[DFT (r2SCAN)] additional tin atom in the amorphous Ta40W35Si25 matrix, relaxation started from the biggest holes in the network, averaged over sites (remark: a learned potential made the glass): Bader charge of Sn at the saddle point of the lowest-barrier hop = -0.35 e, QTAIM atomic volume of Sn at the saddle point of the hop with the smallest migration barrier = 19.4 Å³, Sn magnetic moment at the saddle point of the easiest hop = 0 μB, first-neighbor distance of Sn at the saddle of the hop with the lowest activation energy = 2.58 Å
[r2SCAN on r2SCAN+rVV10 geometries] clean W(110) surface, Sn atom (bonded to 4 W of the surface) of reacted SnCl4 (split into Sn (on W) and 4 × Cl (on W)), θ = 0.88 nm⁻² (remark: other products may be lower): Bader effective charge of tin in the ground state = 0.02 e, Q_Bader of Sn (final state, incl. core-hole charge) = -0.25 e, Bader electron gain ΔN of the adsorbate in response to core ionization (overestimates the transferred charge) = 1.26
[DFT (r2SCAN)] zincblende GaAs, complex of a substitutional Sn impurity at the Ga site and a substitutional B impurity at the Ga site, charge +1, atom: Sn with 4 As at 2.59 to 2.63 Å, part of the defect: ground-state partial charge on tin from Bader analysis = 0.80 e
[DFT (r2SCAN)] additional tin atom in the amorphous Ru72B28 matrix, relaxation started from the biggest holes in the network, averaged over sites (remark: a learned potential made the glass): Sn Bader charge at the local minimum = 0.71 e, volume assigned to tin at rest by Bader partitioning of the charge density = 14.8 Å³, Sn magmom, relaxed site = 0 μB, nearest-neighbor distance of Sn in the relaxed structure = 2.54 Å